First-principles data

Formula  Symmetry  Method  Computed min. direct gap [eV]  Computed electronic band gap Eg with SOC included [eV]  Computed lowest direct energy gap with spin–orbit effects [eV]
Rb2SnBr6  I4/m  DFT-HSE06  2.29  2.18  2.18